Simulation summary

rev-vdW-DF2//r²SCAN+rVV10 predicts that the reaction [C2H5S]* + HfCl4 → Cl* + [C2H5S]HfCl3 at a full inhibitor layer of ethanethiol (bound by EtSH + OH* → C2H5S* + H2O; 3.3 per nm²), less one molecule per cell, on a-HfO2 (6.7 OH/nm²) (supercell area of 1.19 nm²) (remark: not checked against measurements; one patch of a glass that a learned potential made) has a ΔE, separated reactants → separated products of 0.13 eV.